{"formula": "Zr2AuAg(100) surface", "sg": "I4/mmm", "case": "slab thickness = 4.2 Å", "xc": "HISS", "remark": "doubtful: it includes the strain energy of another functional's geometry", "surface energy γ [J/m²]": 1.4}